Simulation summary

At the r2SCAN level, Ti4Ru3Rh (Pmmm) shows an interband ε2 (3 eV) of 29 and an interband ε2 (5 eV) of 15.
According to r2SCAN, CaAgAu (C2/m) has a mean Bader charge (Ca) of 1.43 e, a mean Bader charge (Ag) of -0.45 e and a mean Bader charge (Au) of -0.99 e.
At the r²SCAN+SOC level, simonite TlHgAs3S6 shows a r2SCAN gap with the coupling of 1.80 eV.
According to r²SCAN+rVV10, KCu2TeCl8 (P-1) has a sizes of spin moments (with spin-orbit coupling, Cu) of 0.34 μB.
At the r²SCAN+rVV10 level, Li2Sr2UTe5 (C2/m) shows a mean Bader charge (Li) of 0.88 e, a mean Bader charge (Sr) of 1.50 e, a mean Bader charge (U) of 1.77 e and a mean Bader charge (Te) of -1.31 e.
According to r²SCAN+rVV10, C10H10Br2N2O3 (P-1) has a gap slope with pressure of -109 meV/GPa, a theoretical gap slope with log volume of 1.17 eV, a theoretical least direct gap slope with log volume of 0.77 eV and a hydrostatic bulk modulus of 10.7 GPa.
According to r2SCAN, La3PdGa10 (Pmmm) has a plasma frequency of 3.28 eV, a rms Fermi velocity of 5.25 ×10⁵ m/s, a resistivity times mean free path of 25.4 ×10⁻¹⁶ Ω m², a lowest plasma frequency of 1.96 eV, a highest plasma frequency of 3.81 eV and a resistivity times mean free path along best axis of 18.4 ×10⁻¹⁶ Ω m².
According to r2SCAN, Cu3Zn(OH)6Cl2 (R-3m) has a distance to the next valence band of its spin of 0.01 eV.
At the r2SCAN level, Sc4CNS2 (P2/m) (remark: metallic, and in good metals electrons carry most of the heat) shows a bulk over shear modulus of 1.37, a longitudinal sound speed of 8.53 km/s, a transverse sound speed of 5.19 km/s, a mean sound speed of 5.73 km/s, a Debye temperature of 696 K and a minimum lattice thermal conductivity of 1.8 W/(m K).
According to r2SCAN, Ca2CeS4 (Pbam) has a mean Bader charge (Ca) of 1.54 e, a mean Bader charge (Ce) of 1.98 e and a mean Bader charge (S) of -1.27 e.
At the r2SCAN level, Sr4PdSn (C2/c) shows a plasma frequency of 2.03 eV, a rms Fermi velocity of 3.30 ×10⁵ m/s, a resistivity times mean free path of 42.0 ×10⁻¹⁶ Ω m², a lowest plasma frequency of 1.79 eV, a highest plasma frequency of 2.35 eV and a resistivity times mean free path along best axis of 34.5 ×10⁻¹⁶ Ω m².
According to r2SCAN, Ca2Pt3CuSb4 (P-4m2) has a colour CIELAB (L*) of 67, a colour CIELAB (a*) of 8, a colour CIELAB (b*) of -4 and a colour CIELAB (C*) of 9.